Calculated properties

With PBE0-D3(BJ)//ωB97X-D3(BJ), we obtain for the gas-phase protolysis TiF4 + CH3CH(CH3)OH → Ti(CH3CH(CH3)O)F3 + HF (remark: the same calculation in ωB97M-V missed its lab check on transition metals' reaction enthalpies) a heat of reaction ΔH at 298 K of 13.5 kJ mol⁻¹.